Simulation summary

[r2SCAN + T-matrix and Boltzmann transport] diamond cubic Si [Fd-3m], interstitial Zn, neutral (remark: this method missed its lab check): lattice thermal conductivity at 300 K (1e17 defects/cm³) = 164 W/(m K), lattice thermal conductivity at 300 K (1e18 defects/cm³) = 159 W/(m K), lattice thermal conductivity at 300 K (1e19 defects/cm³) = 133 W/(m K), lattice thermal conductivity at 300 K (1e20 defects/cm³) = 75.9 W/(m K), lattice thermal conductivity at 300 K (1e21 defects/cm³) = 28.5 W/(m K)
[harmonic transition-state theory on optB88-vdW//rev-vdW-DF2] C6* chain scission to CCCC* and C2* over Si-terminated Mo3Si(110), chain-C6: a chain of bare carbon atoms (remark: the same calculation in rev-vdW-DF2 missed its lab check on barriers): log10 of the forward rate constant in s⁻¹ (200 °C) = 2.6, log10 of the forward rate constant in s⁻¹ (300 °C) = 4.6, log10 of the forward rate constant in s⁻¹ (400 °C) = 5.9, log10 of the backward rate constant in s⁻¹ (300 °C, per site at unit coverages) = 4.4
[RPBE//PBE0-D3(BJ)] gas-phase reaction WO3 → WO2 + O (remark: not checked against measurements): reaction enthalpy at 298 K = 604.3 kJ/mol
[ωB97M-V//PBE0-D3(BJ)] gas-phase reaction SiI3N(C(CH3)(NCH3))(CH3) → SiI2N(C(CH3)(NCH3))(CH3) + I: reaction enthalpy at 298 K = 264.7 kJ/mol
[DFT-PBEsol] Al0.67Sc0.33N in the NaCl (B1) structure containing 2.08% gadolinium on the metal sites, cell and ions relaxed to zero stress, single Al31Sc16GdN48 SQS cell (remark: not checked against measurements): lattice constant a = 4.237 Å
[PBE0-D3(BJ) on r2SCAN+rVV10 geometries] SiOCN glass (H atomic fraction 11%, model stoichiometry Si40O40N18C10H14), one H2O molecule, most stable site in a single supercell, center 1.99 Å from the nearest unperturbed host atom, shortest guest–host distance d(H–N) = 1.83 Å (remark: not checked against measurements; the glass is a bond-switching model; for the intact gas, which may also react with the glass): solution energy (from the free gas, negative if bound) = -0.74 eV
[r2SCAN+rVV10//rev-vdW-DF2] CO(ad) on Mo(110) precovered with the same species at an areal density of 7.1 nm⁻², slab cell with a surface area of 1.12 nm² (remark: the same calculation in rev-vdW-DF2 missed its lab check on clean surfaces): adsorption energy (negative if bound) = -1.82 eV, change in adsorption energy from the clean surface (positive if weaker) = 0.34 eV
[r2SCAN+rVV10] fluorinated α-phase Al2O3(0001) with 10.2 F per square nanometre, top Al atom (originally bonded to 3 F and 3 O) carrying 1 OCH3 (the surface has 1 F fewer), with surface reconstruction, 1.37 nm² surface cell (remark: the starting site has a lower form; the surface has many rebuilt forms, and lower ones may exist): Bader charge of the Al atom = 2.61 e, total Bader charge of the ligands = -0.83 e, outward displacement of the Al atom = -0.08 Å, length of the Al atom's shortest bond to the surface = 1.74 Å, number of the Al atom's remaining bonds to the surface = 5
[r2SCAN-D4//ωB97X-D3(BJ)] the gas-phase dissociative electron attachment e⁻ + ScCl3(C2H4) → ScCl2(C2H4)⁻ + Cl (remark: not checked against measurements): thermochemical threshold energy at 0 K = 2.60 eV
[r2SCAN+SOC + Boltzmann transport with a constant relaxation time] AgCuO2 [C2/m], r2SCAN structure, axes b < c < a (remark: the same calculation in r2SCAN missed its lab check on Hall coefficients for a constant mean free path; its Fermi surface is small, so slight doping could change this greatly; it has a gap, or nearly one, in some functional, so may be no metal; the lattice has imaginary phonons at 295 K in one or more functionals; so anisotropic that a polycrystal's value can lie far from the mean): ordinary weak-field Hall coefficient at 295 K (negative if electron-like) (averaged over directions) = -30.6 ×10⁻¹⁰ m³/C
[PBE0-D3(BJ)] gas-phase reaction SnMe3(OEt) → SnMe2(OEt) + Me: bond dissociation enthalpy at 298 K = 278.1 kJ/mol, reaction entropy at 298 K and 1 bar = 157 J/(mol K)
[DFT-PBEsol] α-cristobalite SiO2(101) with 4.9 single silanols per nm², band of the antisymmetric C-H stretch of CH3 bonded to N (the lower in wavenumber of 2 such; 3 modes per cell) at the reacting site after the step O-Hf(C5H5)(NMe2)2* → O-HfH(C5H5)(NMe2)* + MeN=CH2 (earlier: HfCp(NMe2)3 binds at O-H and loses NMe2 as HNMe2), 1.6 nm² cell (remark: such values missed their lab check in r2SCAN+rVV10; the product may have lower forms): harmonic wavenumber (intensity-weighted mean) = 2947 cm-1